Relaxed structures from a DFT study of Hf(NH2)F4 adsorbed on Hf/N-terminated HfN(100)

They can include metastable forms and reference structures, such as a clean host or a free molecule. Learned potentials proposed many of the starting structures, and made any amorphous part.

A slab (F4H2Hf41N41), relaxed in rev-vdW-DF2 with the first 40 atoms held:
88
Lattice="10.1277 0 0 0 10.1277 0 0 0 25" pbc="T T F"
N 0.01 0 6
Hf 5.074 0 6
N 3.048 1.013 6
Hf 8.112 1.013 6
Hf 1.023 2.026 6
N 6.087 2.026 6
Hf 4.061 3.038 6
N 9.125 3.038 6
N 2.035 4.051 6
Hf 7.099 4.051 6
Hf 0.01 5.064 6
N 5.074 5.064 6
Hf 3.048 6.077 6
N 8.112 6.077 6
N 1.023 7.089 6
Hf 6.087 7.089 6
N 4.061 8.102 6
Hf 9.125 8.102 6
Hf 2.035 9.115 6
N 7.099 9.115 6
Hf 0.01 0 8.265
N 5.074 0 8.265
Hf 3.048 1.013 8.265
N 8.112 1.013 8.265
N 1.023 2.026 8.265
Hf 6.087 2.026 8.265
N 4.061 3.038 8.265
Hf 9.125 3.038 8.265
Hf 2.035 4.051 8.265
N 7.099 4.051 8.265
N 0.01 5.064 8.265
Hf 5.074 5.064 8.265
N 3.048 6.077 8.265
Hf 8.112 6.077 8.265
Hf 1.023 7.089 8.265
N 6.087 7.089 8.265
Hf 4.061 8.102 8.265
N 9.125 8.102 8.265
N 2.035 9.115 8.265
Hf 7.099 9.115 8.265
Hf 5.068 0.025 10.527
Hf 8.103 1.02 10.523
Hf 1.052 2.038 10.534
N 2.036 4.049 10.543
Hf 7.074 4.045 10.527
Hf 0.027 5.053 10.526
Hf 3.052 6.045 10.535
Hf 6.077 7.079 10.526
Hf 9.125 8.102 10.514
Hf 2.044 9.126 10.527
N 0.01 0.005 10.555
N 3.051 1.012 10.556
N 6.086 2.027 10.553
Hf 4.056 3.04 10.605
N 9.126 3.038 10.551
N 5.072 5.063 10.556
N 8.115 6.071 10.556
N 1.028 7.091 10.555
N 4.06 8.101 10.554
N 7.095 9.113 10.553
Hf 10.125 0 12.7
Hf 9.124 3.039 12.691
Hf 8.124 6.076 12.699
Hf 1.022 7.105 12.699
Hf 4.062 8.102 12.696
Hf 7.1 9.099 12.698
Hf 3.018 0.957 12.785
N 8.125 1.002 12.834
N 1.009 2.017 12.827
Hf 6.15 1.993 12.785
Hf 1.98 4.079 12.821
N 7.113 4.057 12.809
Hf 5.101 5.121 12.785
N 10.121 5.076 12.834
N 3.042 6.091 12.826
N 6.095 7.1 12.841
N 9.125 8.101 12.841
N 2.028 9.104 12.841
N 5.081 10.115 12.809
N 4.071 3.033 12.952
F 3.14 1.213 14.991
F 5.961 2.092 14.955
F 4.965 4.873 14.99
N 2.142 3.994 15.116
Hf 4.095 3.021 15.203
H 1.385 3.453 15.545
H 2.116 4.923 15.55
F 4.255 2.945 17.123

A slab (F4H2Hf41N41), relaxed in rev-vdW-DF2 with the first 40 atoms held:
88
Lattice="10.1277 0 0 0 10.1277 0 0 0 25" pbc="T T F"
N 0.01 0 6
Hf 5.074 0 6
N 3.048 1.013 6
Hf 8.112 1.013 6
Hf 1.023 2.026 6
N 6.087 2.026 6
Hf 4.061 3.038 6
N 9.125 3.038 6
N 2.035 4.051 6
Hf 7.099 4.051 6
Hf 0.01 5.064 6
N 5.074 5.064 6
Hf 3.048 6.077 6
N 8.112 6.077 6
N 1.023 7.089 6
Hf 6.087 7.089 6
N 4.061 8.102 6
Hf 9.125 8.102 6
Hf 2.035 9.115 6
N 7.099 9.115 6
Hf 0.01 0 8.265
N 5.074 0 8.265
Hf 3.048 1.013 8.265
N 8.112 1.013 8.265
N 1.023 2.026 8.265
Hf 6.087 2.026 8.265
N 4.061 3.038 8.265
Hf 9.125 3.038 8.265
Hf 2.035 4.051 8.265
N 7.099 4.051 8.265
N 0.01 5.064 8.265
Hf 5.074 5.064 8.265
N 3.048 6.077 8.265
Hf 8.112 6.077 8.265
Hf 1.023 7.089 8.265
N 6.087 7.089 8.265
Hf 4.061 8.102 8.265
N 9.125 8.102 8.265
N 2.035 9.115 8.265
Hf 7.099 9.115 8.265
Hf 5.063 0.008 10.528
Hf 8.136 1.019 10.529
Hf 4.038 3.033 10.528
Hf 7.11 4.043 10.528
Hf 0.016 5.04 10.528
Hf 3.041 6.066 10.525
Hf 6.087 7.089 10.516
Hf 9.132 8.113 10.525
Hf 2.03 9.139 10.528
N 0.012 0.001 10.554
N 3.049 1.014 10.557
Hf 1.023 2.026 10.592
N 6.087 2.026 10.554
N 9.125 3.037 10.557
N 2.034 4.05 10.554
N 5.076 5.059 10.554
N 8.117 6.078 10.554
N 1.023 7.089 10.552
N 4.056 8.101 10.554
N 7.097 9.12 10.554
Hf 6.086 2.026 12.697
Hf 5.088 5.063 12.7
Hf 8.112 6.09 12.701
Hf 1.023 7.089 12.694
Hf 4.061 8.088 12.701
Hf 7.085 9.116 12.7
Hf 3.099 0.987 12.785
N 8.1 1.008 12.814
N 4.073 3.043 12.814
Hf 9.074 3.064 12.785
Hf 2.065 4.109 12.781
N 7.09 4.059 12.844
N 0.004 5.075 12.813
N 3.057 6.088 12.841
N 6.087 7.09 12.844
N 9.116 8.091 12.841
N 2.042 9.103 12.813
N 5.082 10.12 12.844
Hf 10.108 10.07 12.781
N 1.022 2.026 12.932
F 0.108 0.191 14.954
F 2.847 1.114 15.013
F 9.325 2.937 15.013
F 1.939 3.859 14.955
Hf 1.022 2.025 15.235
N 1.023 2.024 17.271
H 1.763 1.648 17.866
H 0.293 2.396 17.88
